First-principles data

amorphous GaZnO_x (Ga/Zn = 5/1), Ga atom (bonded to 4 O; to 5 O without the defect; 3.87 Å from the defect) at an O vacancy holding one H (charge -1; as H on metal; the missing O was bonded to 3 Ga; nearest metals Ga at 1.9 Å, Ga at 2.0 Å, Ga at 2.5 Å, Ga at 2.9 Å and Zn at 3.0 Å) | HSE06 on r2SCAN geometries (remark: such values missed their lab check; a learned potential made the glass; metals trap two of the electrons; includes a lasting rearrangement of the glass) | quadrupole coupling C_Q of ⁷¹Ga: 23.6 MHz